Crystal; Space group; System; Theory; Result
Sr3Co2O7; P-1; -; r2SCAN+U; calculated smallest valence-to-conduction band separation at the same k-point 1.74 eV
SnPtSc; P-62c, No. 190; -; DFT-PBE; "calculated density 10.02 g/cc; formation energy ΔEcp relative to the most competing phases -95 meV per atom; cohesive energy 5.27 eV atom⁻¹; N(EF) 0.45 per eV per atom"
NiYI; P-3m1, No. 164; -; r2SCAN+rVV10; net spin moment 0.00 μ_B/atom
goethite (FeO(OH)); Pnma; gap: HSE06, wavelength: 589, thickness: 500; r2SCAN with independent particles and HSE06's gap; ε∞ (IPA) 4.67
La5Lu3Hf8O28; R3m; -; r2SCANh; net spin moment 0.00 μ_B/atom
manganese difluoride; P-31m, No. 162; -; r2SCAN+U+rVV10; bipolar splitting energy 0.00 eV
Pd5Cl14; C2/m; -; hybrid DFT (HSE06); calculated smallest valence-to-conduction band separation at the same k-point 0.91 eV
ZnEu2H4Br2; C2, No. 5; -; DFT (r2SCAN); cell volume per atom 17.7 Å3/atom
MgBe2As2; P-3m1; -; diffusion Monte Carlo on cohesion (with LDA's fixed nodes, against r2SCAN); DMC correction to the cohesive energy -0.21 eV atom⁻¹
BaMg4Si3; P4/mmm; -; DFT-PBE; net spin moment 0.00 μ_B/atom
PdK2Rb2H4; I4/mmm, No. 139; -; r2SCAN+rVV10; cell volume per atom 22.7 Å3/atom
NiCuO2; P3_121, No. 152; compare: mixture; LDA against the same mixture; LDA energy relative to the mixture of competing phases 13 meV per atom
Zn3Rb2SiP4; C222, No. 21; -; DFT (r2SCAN); net spin moment 0.00 μ_B/atom
Na3FeO3; P-1; -; DFT (r2SCAN); "maximum on-site magnetic moment 3.53 Bohr magnetons; μ0M 0.00 T; energy gain of the FM state over the most stable alternative spin configuration -93 meV per magnetic atom"
ReK3H6; Fm-3m, No. 225; -; DFT (r2SCAN); cell volume per atom 15.6 Å3/atom
Ca4Ga6O13; I-43m; -; DFT (r2SCAN); net spin moment 0.00 μ_B/atom